Computed values

We ran HISS on a (10-10)-oriented film of Ir3Ti4 (thickness ≈ 13 Å, Nb substituted for the outermost Ti) and found that its calculated E_g is 0.0 eV. When AlCo3 (space group I4/mmm, no. 139) is calculated with DFT-HSE06, the calculated E_g is 0.0 eV. We ran DFT-HSE06 on the (010) surface of Sc3AsTe3 (space group P21/m) (7.9 Å film) and found that its calculated E_g is 1.0 eV. When Nb4Sc3LuSi4 (space group I4mm, no. 107) is calculated with HSE03, the calculated E_g is 0.0 eV. We ran DFT-HSE06 on Hg3CdMgO5 (space group Cm, no. 8) and found that its calculated E_g is 0.0 eV. When Al4Fe3Mn2(10-10) (space group P-3m1, no. 164) (7.1 Å thin film) is calculated with DFT-HSE06, the calculated E_g is 0.0 eV. When CuUSb2(100) (space group P4/nmm, no. 129) (8.6 Å thin film) is calculated with v2-sregTM, the calculated E_g is 0.0 eV. When PtSi2 (space group Pnnm, no. 58) is calculated with DFT (LDA), the calculated E_g is 0.0 eV. When vacancy-ordered double perovskite rubidium hexachlorohafnate(111) (17.5 Å thin film) is calculated with DFT-r2SCAN, the calculated E_g is 4.6 eV. We ran HSE06+D3(BJ) on GaAlIn2Se3Te (space group Pm, no. 6) and found that its calculated E_g is 1.4 eV. We ran DFT-HSE06 on Ni8N (space group Fm-3m, no. 225) and found that its calculated E_g is 0.0 eV. We ran rSCAN on Ag2CuLiCl4 (space group I-42m, no. 121) and found that its calculated E_g is 1.2 eV. When Sb2TeSe4 (space group C2/m, no. 12) is calculated with DFT (LDA) (remark: doubtful: the gap is so narrow that the bands may be crossed or inverted), the calculated E_g is 0.0 eV. When Cu4BaP2(110) (space group C2/m, no. 12) (11.4 Å thin film) is calculated with HSEsol+SOC, the calculated E_g is 0.0 eV. When BiIn2Ti5(100) (space group I4/mmm, no. 139) (8.4 Å thin film) is calculated with DFT-PBEsol, the calculated E_g is 0.0 eV. When caesium auride oxide(10-10) (space group P6_3/mmc, no. 194) (6.7 Å thin film) is calculated with DFT-HSE06, the calculated E_g is 2.4 eV. We ran DFT-HSE06 on the (110) surface of HfNbIn (space group I4mm) (7.5 Å film) and found that its calculated E_g is 0.0 eV. When a (010)-oriented film of Ir2CaB2 (thickness ≈ 9 Å, Sr substituted for the outermost Ca) is calculated with DFT-HSE06, the calculated E_g is 0.0 eV. We ran DFT-HSE06 on BiCoS2 (space group C2/m, no. 12) and found that its calculated E_g is 0.0 eV. When Ca2OS (space group Pmmn, no. 59) is calculated with DD-RSH-CAM, the calculated E_g is 4.4 eV. When RuRh4Al5 (space group P4/mmm) is calculated with HSE12, the calculated E_g is 0.0 eV. When Sn2Al3RhSc3 (space group P-62m, no. 189) is calculated with HISS, the calculated E_g is 0.0 eV. When LuY3Si4 (space group Cm, no. 8) is calculated with BLYP, the calculated E_g is 0.0 eV. We ran DFT-HSE06 on K2RbCs3Sb2 (space group P3m1, no. 156) and found that its calculated E_g is 0.8 eV. We ran r2SCAN+rVV10 on ScTeI (space group P3m1) and found that its calculated E_g is 1.6 eV. We ran DFT-r2SCAN on Al2Ni2PtRu(110) (space group P4mm, no. 99) (9.9 Å thin film) and found that its calculated E_g is 0.0 eV. When Al2Zn3Ag3(010) (space group C2/m, no. 12) (11.4 Å thin film) is calculated with DFT-HSE06, the calculated E_g is 0.0 eV. When a (100) film of Ti2ZnAl3 (about 8 Å thick (on the ordered crystal's own axes), with Sn for the outermost Al) is calculated with DFT-PBEsol, the calculated E_g is 0.0 eV. When the (010) surface of MgCd2Zn2S5 (space group Imm2) (7.9 Å film) is calculated with HISS+SOC, the calculated E_g is 3.5 eV. We ran DFT-HSE06 on ZnZr3N(110) (space group Cmcm, no. 63) (9.5 Å thin film) and found that its calculated E_g is 0.0 eV. When the (110) surface of AgCu7 (space group P4/mmm) (7.4 Å film) is calculated with DFT-HSE06, the calculated E_g is 0.0 eV. When Pt2Ta(001) (space group Immm, no. 71) (12.7 Å thin film) is calculated with vdW-DF-cx, the calculated E_g is 0.0 eV.